Simulation summary

Within r2SCAN+D3(BJ), Y substituting for Hf in Hf2TiSe4Te2 (space group C2/m) (1 in 6) is found to have a ΔE_sub of -0.52 eV.
Within MS-PBEl, Cd substituting for B in MnB2GeO6 (space group R-3) (1 in 8) (remark: doubtful: it includes the strain energy of another functional's geometry) is found to have a ΔE_sub of 6.53 eV.